Computed values

crystal  symmetry  case  method  remark  result  experiment
dried amorphous SiO2, with strained, exposed Si and 1.4 free OH per nm²  -  C atom (bonded to H and 2 C; one of 5 alike) of intact adsorbed PhSH, coverage 0.69 per nm²  r2SCAN ΔSCF on r2SCAN+rVV10 geometries  not checked against measurements; one small patch, and a learned potential made the glass; the surface is metastable, as it has a lower form  core-level C 1s binding-energy shift (relative to C bonded to H and 2 C in gaseous PhSH, 1.39 and 1.39 Å from its heavy neighbours) 0.42 eV; initial-state part of the C 1s shift (relative to C bonded to H and 2 C in gaseous PhSH, 1.39 and 1.39 Å from its heavy neighbours) 1.12 eV; final-state (screening) part of the C 1s shift (relative to C bonded to H and 2 C in gaseous PhSH, 1.39 and 1.39 Å from its heavy neighbours) -0.70 eV  -
gaseous SiCl3OH  -  -  PBE0-D3(BJ)  -  O–H distance 0.96 Å; Si–O distance 1.62 Å; minimum Si-Cl distance 2.020 Å; longest silicon-chlorine bond length 2.03 Å  -
rhombohedral yttrium oxyfluoride  R3̄m  H incorporated on the F sublattice  r2SCAN with HSE06 band edges  the carriers may be the host's own; a charge may not be stable  ZPL position for hole capture by a center of charge -1 6.09 eV; relaxation energy E_rel (hole capture, initial charge -1) 1.27 eV; ⟨ħω⟩ (h⁺ capture, initial q = -1) 62 meV; S (Huang–Rhys, lower bound) for h⁺ capture at q = -1 20.4; classical activation energy for non-radiative capture of a hole by the defect with charge -1 4.59 eV; FWHM at 300 K of the luminescence from hole capture by a centre of charge -1 0.72 eV  -
gas-phase reaction Ir(acac)(cod) → Ir(cod) + acac  -  acac: acetylacetonato, cod: 1,5-cyclooctadiene  PBE0-D3(BJ)  not checked against measurements  bond dissociation energy at 298 K (as an enthalpy) 482.2 kJ/mol; reaction entropy ΔSr (298 K, 1 bar) 229 J/(mol K)  -
Ni ad-cluster of 5 atoms on a freestanding MoS₂ sheet one layer thick, lacking one in 16 of its top S atoms  -  lowest-energy structure found, unreacted with the surface  DFT (PBEsol)  the same calculation in r2SCAN+rVV10 missed its lab check; each separated part has a vacancy of its own; rests on an intact structure that is metastable against reacting with the surface  energy released per atom when isolated adatoms aggregate into the cluster (positive if exothermic) -0.41 eV; energy to remove one atom from the cluster as an isolated adatom -0.64 eV; energy cost of dividing into two surface-bound clusters with 3 and 2 atoms -0.65 eV  -
AlCl3 adsorbed on amorphous HfO2 with 6.7 F per nm²  -  coverage 0.84 per nm², intact  RPBE-D3//r2SCAN+rVV10  not checked against measurements; one small patch, and a learned potential made the glass; the surface is metastable, as it has a lower form  adsorption energy relative to ½ Al₂Cl₆ -1.18 eV  -
clean (110) surface of molybdenum  -  N atom (bonded to 2 H, and to 2 Mo of the surface) of intact adsorbed NH2, areal coverage of 0.89 per square nanometer  r2SCAN+rVV10  -  bond distance R(N–H) 1.02 Å; N–Mo bond length to the surface 2.17 Å; height along the surface normal, measured from the adsorbate-free slab's topmost heavy atom 1.8 Å  -
amorphous InGaZnO₄ (a-InGaZnO₄)  -  O atom (bonded to 1 In, 1 Ga and 1 Zn; 2.75 Å from the defect) at an O vacancy holding one H (charge -1; as H on metal; the missing O was bonded to 2 Ga and 1 Zn; nearest metals Zn at 1.6 Å, Ga at 1.8 Å, Ga at 1.9 Å, Zn at 3.2 Å and In at 3.3 Å)  LAK on r2SCAN geometries  such values missed their lab check; a learned potential made the glass; it may ionize in a larger cell; metals trap two of the electrons, and in HSE06 such forms are almost never as stable as charge +1  ¹⁷O QCC (C_Q) 4.29 MHz  -
amorphous In-Ga mixed oxide with a molar In-to-Ga ratio of 1:5  -  O atom (neighbours Ga at 1.82 Å (which has 4 O), Ga at 1.88 Å (4 O), Ga at 2.04 Å (4 O); 2.3 Å from the defect) at an O vacancy (charge 0; the missing O was bonded to 3 Ga; nearest metals Ga at 1.5 Å, Ga at 1.6 Å, Ga at 2.2 Å, Ga at 3.5 Å and Ga at 3.9 Å)  r2SCAN ΔSCF  not checked against measurements; a learned potential made the glass  O 1s core-level binding energy shift relative to the O average in the defect-free film 0.05 eV  -
isolated neutral Ag–Cs diatomic system  -  lowest-energy state found, ratio of the interatomic potential to the unscreened nuclear repulsion  scalar-relativistic r2SCAN  not checked against measurements  screening function χ at an internuclear separation of 0.8 Å 0.0155; screening function χ at an internuclear separation of 0.9 Å 0.0111; screening function χ at an internuclear separation of 1 Å 0.00773; screening function χ at an internuclear separation of 1.1 Å 0.00539; screening function χ at an internuclear separation of 1.2 Å 0.00377; screening function χ at an internuclear separation of 1.3 Å 0.00266  -
hydrogen-passivated silicon (001) 2×1 surface having SB steps without rebonded edge atoms  -  reaction GeH2(g) + H* → GeH3* (insertion in a surface bond) at a surface Si atom at a step's edge, 4.73 nm² supercell  r2SCAN+rVV10  -  R(Ge-Si) in the transition-state geometry, new bond 2.39 Å; R(Ge-H) in the transition-state geometry, new bond 1.70 Å; R(Si-H) in the transition-state geometry, bond broken 1.89 Å; lower-bound estimate of the transition structure's imaginary frequency 385 cm⁻¹  -
Si2N2O  Cmc21  vacancy of O next to a vacancy of Si, charge -1, spin 1/2, about C1 symmetry, nucleus: N with 2 Si at 1.63 Å, 2.98 Å from the atom with the most spin  PBEsol on HSE06 geometries  -  isotropic part of the nitrogen-14 hyperfine tensor 22.6 MHz; ¹⁴N anisotropic hyperfine constant b (A∥ = a + 2b) 5.29 MHz; ¹⁴N nuclear quadrupole coupling constant -1.35 MHz; Voronoi atomic spin population ρ 0.120 electrons  -
perovskite phase of CaZrO₃  -  Pnma (No. 62), unstressed, pseudo-cubic axes ordered a ≤ b ≤ c  DFT (PBEsol)  -  cell parameter a 3.987 Å; cell length b 3.994 Å; cell parameter along the c axis 3.994 Å; cell volume divided by the number of formula units 63.56 Å3  -
Sr₃Zr₂O₇ member of the Ruddlesden-Popper homologous series  -  (001) film at -2% biaxial strain, space group Cmc21, the ideal Ruddlesden-Popper cell's axes a ≤ b  DFT (PBEsol)  the same calculation in r2SCAN+rVV10 missed its lab check; r2SCAN+rVV10 missed a lab check of how strain shifts anatase's soft mode  wavenumber of the soft transverse optical phonon polarised along a 140 cm⁻¹; ω_soft (E ∥ b) 140 cm⁻¹; soft-mode frequency ωs in the c direction 188 cm⁻¹; a-axis soft-mode contribution normalized to the a-axis ionic dielectric constant 0.13; ratio of the soft-mode dielectric strength to the ionic permittivity along b 0.13; Δε_soft/ε_ion along c 0.17  -
aqueous [Pb(C3H4N2)(H2O)4]²⁺  -  roughly square pyramidal, singlet, ligand bound by 1 ring N, protonated at ring N; ligand, in any protonation state: pyrazole  B3LYP-D4/C-PCM with no outer waters  -  harmonic wavenumber of the highest-frequency mode 3843 cm⁻¹  -
beta-silicon nitride  P6₃/m  Si on the N site, minimum-energy configuration at every charge state  DFT (r2SCAN)  not checked against measurements  charge-state +1 relaxation volume, Fermi level pinned to the valence band edge 15.6 Å3; defect relaxation volume in charge state +1 at EF = E_CBM 17.9 Å3; strain derivative of the defect formation energy, dE_f/dε, for biaxial tension in the (001) plane, q = +1, EF at the VBM -669 meV/%; linear coefficient of E_f(ε) for uniaxial stress in the [100] direction, ε > 0 in tension, charge state +1, εF at the VBM -193 meV/%  -
aqueous [Sn(C6H5N3)(H2O)3]²⁺  -  seesaw, singlet, ligand bound by 1 ring N, protonated at ring N; ligand, in any protonation state: benzotriazole  ωB97M-V/SMD//B3LYP-D4 with 12 explicit outer waters  -  net intrinsic atomic orbital charge of the outer-sphere water molecules 0.52 e  -
asymmetric 46.4° grain boundary (12 -11 5)/(16 -3 -5) (Σ29) in fcc Rh  -  -  PBEsol + Landauer transport  the same calculation in r2SCAN missed its lab check  ASR (area-specific resistance) 0.426 fΩ m²; mean reflection coefficient for electrons arriving from the (12 1̄1 5) grain 48.5 %; mean reflection coefficient for electrons arriving from the (16 3̄ 5̄) grain 50.6 %; ballistic Landauer conductance per unit area 1.163 ×10¹⁵ S/m²  -
D019 Ni₃Sn  -  -  DFT (r2SCAN)  -  a-axis lattice constant 5.2449 Å; unit-cell edge length c 4.2072 Å  a = 5.29 Å (hP8)
GaMe3 adsorbed on bare NiSi(010), in the setting Pnma, whose b is the shortest axis  -  intact molecule, surface coverage 0.89 nm^-2  rev-vdW-DF2  not checked against measurements; may include a relaxation of the slab itself; the thin slab distorts; the surface is metastable, as it has a lower form; at best metastable, as a reacted form is lower in r2SCAN+rVV10  adsorption energy E_ads (negative = exothermic) -0.89 eV  -
reaction SnH(NH₂)(g) + e⁻ → Sn(NH₂)(g) + H⁻(g)  -  -  ωB97M-V//ωB97X-D3(BJ)  not checked against measurements  minimum energy thermochemically required for the reaction at 0 K 1.94 eV  -
bare Co(0001)  -  C atom (in C2H5S; bonded to 2 H, C and S) of the adsorbed product of the step EtSH → SEt* + H* (EtSH dissociates at a bond to H), coverage 1.19 per nm²  PBEsol ΔSCF on r2SCAN+rVV10 geometries  not checked against measurements; the product may have lower forms  core-level C 1s binding-energy shift (relative to C bonded to 2 H, C and S in gaseous EtSH, after adding the adsorbate-free surface's work function) -1.66 eV  -
gas-phase reaction [Bi(OH)3]2 → 2 Bi(OH)3  -  -  r2SCAN-D4//PBE0-D3(BJ)  not checked against measurements  dissociation enthalpy ΔH at 298 K 88.0 kJ/mol  -
C₄H₇NO₄ in aqueous solution  -  singlet, closed by a hydrogen bond from an acidic OH to another of its oxygens, protonated at amine N and carboxyl O; ligand, in any protonation state: L-aspartate  ωB97M-V/SMD//B3LYP-D4 with 12 explicit outer waters  -  average total charge on the outer waters (IAO analysis) -0.05 e  -